Calculated properties

| Formula | Symmetry | Case | Functional | Remark | Result |
|---|---|---|---|---|---|
| orthorhombic SrMgSn$_2$Se$_4$ | Cmmm, orthorhombic | +3% biaxial strain parallel to (100), zero out-of-plane strain | r2SCAN-L | - | reflectance at 589 nm 49.14 %; index of refraction at 589 nm 3.969; imaginary part of the refractive index at 589 nm 2.554; index of refraction at 193 nm 1.521; imaginary part of the refractive index at 193 nm 1.729 |
| hexagonal Bi$_2$GeN | P6$_3$/mmc, hexagonal | - | vdW-DF2 | - | calculated E$_g$ 0.00 eV |
| cubic PuRu | Pm-3m, cubic | uniaxial strain ε = +2.4% along [110] | DFT (r2SCAN) | doubtful; without LO-TO splitting | highest phonon wavenumber at q = 0 (without LO–TO splitting) 131 cm^-1 |
| trigonal HfZrS$_3$Te | P3m1, trigonal | - | hybrid DFT (HSE06) | doubtful: it includes the strain energy of another functional's geometry | formation enthalpy -1.53 eV/atom |
| tetragonal Sc$_5$Sb$_4$Te | I4/m, tetragonal | - | SOGGA | - | D(E) averaged from about 0.2 eV below to about 0.2 eV above E$_F$ 0.271 states/eV per atom |
| rhombohedral ZnGa$_2$SnO$_6$ | R3, rhombohedral | - | MACE-MPA-0 (machine-learned potential) | without LO-TO splitting | highest phonon wavenumber at q = 0 (without LO–TO splitting) 625 cm^-1 |
| tetragonal Mo$_2$Ag$_2$CoAl$_3$ | P4mm, tetragonal | - | hybrid DFT (HSE06) | - | D(E) averaged from about 0.2 eV below to about 0.2 eV above E$_F$ 0.390 states/eV per atom; spin polarisation near the Fermi level -5.01 %; largest single-site spin moment (m$_{max}$) 2.392 Bohr magnetons |
| Ag5Cu3 | I4mm | - | MS0 | - | D(E) averaged from about 0.2 eV below to about 0.2 eV above E$_F$ 0.252 states/eV per atom |
| hexagonal LiTaTe$_2$ | P6$_3$/mmc, hexagonal | - | optB88-vdW | without LO-TO splitting | highest phonon wavenumber at q = 0 (without LO–TO splitting) 349 cm^-1 |
| hexagonal GaAlSe$_2$ | P-6m2, hexagonal | (0001) in-plane biaxial strain of -2% | r2SCAN+D3(BJ) | - | E$_{onset}$ (α = 10 μm⁻¹) 3.142 eV; reflectance at 589 nm 23.68 %; index of refraction at 589 nm 2.896; imaginary part of the refractive index at 589 nm 0.000; index of refraction at 193 nm 1.972; imaginary part of the refractive index at 193 nm 2.290 |
| tetragonal LaMnTiGe$_2$ | I-4m2, tetragonal | - | DFT (r2SCAN) | doubtful | bulk modulus 85 GPa |
| triclinic BeZn$_3$Cd$_6$S$_2$Te$_8$ | P1, triclinic | - | DFT (PBEsol) | - | average volume per atom 28.7 Å3/atom |